First-principles data

Au2Sr [P6/mmm, no. 191] by PBEsol → magnetic moment 0.00 Bohr magnetons per atom